Computed values

At the HSE06 level, a threefold-coordinated As atom (two Ga neighbors, one Al neighbor, one dangling bond) near the Al₂O₃/As-terminated GaAs(001) interface (1.0 Å into the GaAs from interface 2, the lower As-terminated (001) face of GaAs against Al2O3, total charge 0, reaction: As-H + H′2 → As-H′ + HH′) (remark: one path at one site in one model; more than one step, with one saddle converged; not checked against measurements) shows a ΔETS relative to a lone neutral passivated DB and H₂ gas of 1.91 eV.